Simulation summary

- Zn<sub>8</sub>(SeO<sub>5</sub>)(SeO<sub>4</sub>)<sub>7</sub> (No. 1), (-111) slab: r²SCAN γ<sub>surf</sub> 0.38 J/m^2
- KPtGaSe4 (Pnma): r²SCAN+rVV10 bulk modulus B 35 GPa
- MoTeO<sub>6</sub> (No. 150): r²SCAN+U surface oxygen vacancy formation energy -0.75 eV
- Ag<sub>2</sub>GeS<sub>2</sub> (No. 12): HSE atomic volume 23.4 Å3/atom